Q: What does r2SCAN give for Pt₅Zn (P4/mmm)?
A: The volume is 14.9 Å^3/atom.

Q: What does PBEsol give for PdCo₃SiGe₃ (Cm) (biaxially strained by -1.6% in the (100) plane)?
A: The volume is 13.1 Å^3/atom.

Task: estimate the r2SCAN result for Ca₂NiPdO₆ (R3̄) (ordering with R3̄ symmetry, 100% of pairs unlike).
Answer: volume 11.9 Å^3/atom

Task: estimate the PET-OMat-S (machine-learned potential) result for Ba₃BiO (Pm3̄m) (biaxially strained by +1% in the (111) plane).
Answer: volume 33.9 Å^3/atom

Task: estimate the PBEsol result for PbSnTe₂ (P4/mmm).
Answer: volume 32.1 Å^3/atom

Task: estimate the PET-OMAD-S (machine-learned potential) result for CuZnHgBTe₄ (I4̄).
Answer: volume 25.7 Å^3/atom

Task: estimate the PET-OMat-S (machine-learned potential) result for ScHf₅N₆ (C2/m) (pressure: 4 GPa).
Answer: volume 11.4 Å^3/atom

Task: estimate the r2SCAN+rVV10 result for Ti2NiZn5 (I4/mmm) (-0.5% biaxial strain in the (110) plane).
Answer: volume 13.7 Å^3/atom

Task: estimate the PET-OMat-S (machine-learned potential) result for Ni₂Pd₄Au₃In₃ (P3m1).
Answer: volume 16.6 Å^3/atom

Task: estimate the LDA+SOC result for UNi4Al (F-43m) (+1% biaxial strain in the (001) plane).
Answer: volume 12.8 Å^3/atom

Task: estimate the PET-OMAD-S (machine-learned potential) result for Sc5RhZn4 (P4/mmm).
Answer: volume 17.6 Å^3/atom

Task: estimate the BEEF-vdW result for CuLi₈ (I4/mmm).
Answer: volume 17.4 Å^3/atom

Task: estimate the MACE-MPA-0 (machine-learned potential) result for MnFe₃Co₂Ni₂ (Amm2).
Answer: volume 11.6 Å^3/atom

Task: estimate the HSE06 result for CoRhAs₂ (P2₁/m).
Answer: volume 14.1 Å^3/atom

Task: estimate the MACE-MPA-0+D3(BJ) (machine-learned potential) result for ordered Mg₀.₂₅Hg₀.₇₅S (R3m).
Answer: volume 25.1 Å^3/atom

Task: estimate the r2SCAN result for Cu₂Ni₃Sn₂ (C2/m) (biaxially strained by -1.5% in the (001) plane).
Answer: volume 15.5 Å^3/atom